Simulation summary

tetragonal MgRh2CuB (space group P4/mmm, tetragonal), with the lattice vectors of MgRh2PtB; DFT (PBEsol) (remark: doubtful); ρph(300 K) in the ab plane: 45.64 uOhm cm; c-axis ρe-ph at 300 K: 40.18 uOhm cm; electron-phonon coupling strength λ: 0.185; electron mean free path at 300 K: 14.84 nm
tetragonal Rh5Cu (space group P4/mmm, tetragonal); DFT (PBEsol); ρph(300 K) in the ab plane: 7.690 uOhm cm; c-axis ρe-ph at 300 K: 9.856 uOhm cm; electron-phonon coupling strength λ: 0.344; electron mean free path at 300 K: 6.204 nm
tetragonal ZrTa2N (space group P4/nmm, tetragonal); DFT (PBEsol); ρph(300 K) in the ab plane: 22.95 uOhm cm; c-axis ρe-ph at 300 K: 44.73 uOhm cm; electron-phonon coupling strength λ: 0.501; electron mean free path at 300 K: 4.360 nm
La2TeS (space group P63/mmc); DFT (r2SCAN) (remark: doubtful); ρph(300 K) in the ab plane: 34.94 uOhm cm; c-axis ρe-ph at 300 K: 161.6 uOhm cm; electron-phonon coupling strength λ: 0.133; electron mean free path at 300 K: 13.63 nm
Y2Pt3PdGa2 (space group P3m1); DFT (r2SCAN); ρph(300 K) in the ab plane: 18.30 uOhm cm; c-axis ρe-ph at 300 K: 36.23 uOhm cm; electron-phonon coupling strength λ: 0.401; electron mean free path at 300 K: 6.895 nm
Ti3IrRhIn3 (space group P-6); DFT (PBEsol) (remark: doubtful); ρph(300 K) in the ab plane: 98.90 uOhm cm; c-axis ρe-ph at 300 K: 38.79 uOhm cm; electron-phonon coupling strength λ: 0.267; electron mean free path at 300 K: 5.729 nm
tetragonal IrNi (space group P4/mmm, tetragonal); DFT (PBEsol); ρph(300 K) in the ab plane: 7.281 uOhm cm; c-axis ρe-ph at 300 K: 8.542 uOhm cm; electron-phonon coupling strength λ: 0.352; electron mean free path at 300 K: 6.867 nm
tetragonal PtNiGe (space group P4/nmm, tetragonal); DFT (r2SCAN); ρph(300 K) in the ab plane: 10.45 uOhm cm; c-axis ρe-ph at 300 K: 14.02 uOhm cm; electron-phonon coupling strength λ: 0.117; electron mean free path at 300 K: 26.01 nm
tetragonal MgZrCu (space group P4/nmm, tetragonal), with the lattice vectors of MgZrAg; DFT (r2SCAN); ρph(300 K) in the ab plane: 16.79 uOhm cm; c-axis ρe-ph at 300 K: 24.10 uOhm cm; electron-phonon coupling strength λ: 0.292; electron mean free path at 300 K: 9.976 nm
tetragonal TiRuIr6 (space group P4/mmm, tetragonal); DFT (r2SCAN); ρph(300 K) in the ab plane: 15.78 uOhm cm; c-axis ρe-ph at 300 K: 14.73 uOhm cm; electron-phonon coupling strength λ: 0.434; electron mean free path at 300 K: 5.250 nm
YPtAl (space group P-62m); DFT (r2SCAN); ρph(300 K) in the ab plane: 76.85 uOhm cm; c-axis ρe-ph at 300 K: 24.75 uOhm cm; electron-phonon coupling strength λ: 0.507; electron mean free path at 300 K: 3.917 nm
IrPt (space group I41/amd); DFT (PBEsol); ρph(300 K) in the ab plane: 5.977 uOhm cm; c-axis ρe-ph at 300 K: 11.87 uOhm cm; electron-phonon coupling strength λ: 0.331; electron mean free path at 300 K: 8.583 nm
rhombohedral ZrTi2N3 (space group R32, rhombohedral); DFT (r2SCAN); ρph(300 K) in the ab plane: 39.10 uOhm cm; c-axis ρe-ph at 300 K: 14.82 uOhm cm; electron-phonon coupling strength λ: 0.460; electron mean free path at 300 K: 5.811 nm
tetragonal Mg2LaCu2 (space group I4/mmm, tetragonal), with the lattice vectors of Mg2LaPt2; DFT (PBEsol); ρph(300 K) in the ab plane: 14.85 uOhm cm; c-axis ρe-ph at 300 K: 16.24 uOhm cm; electron-phonon coupling strength λ: 0.378; electron mean free path at 300 K: 7.417 nm
tetragonal CaPdAgSi2 (space group I-4m2, tetragonal); DFT (r2SCAN); ρph(300 K) in the ab plane: 19.21 uOhm cm; c-axis ρe-ph at 300 K: 11.14 uOhm cm; electron-phonon coupling strength λ: 0.411; electron mean free path at 300 K: 8.319 nm
trigonal HfTiGaC (space group P-3m1, trigonal); DFT (r2SCAN); ρph(300 K) in the ab plane: 13.13 uOhm cm; c-axis ρe-ph at 300 K: 83.52 uOhm cm; electron-phonon coupling strength λ: 0.233; electron mean free path at 300 K: 9.793 nm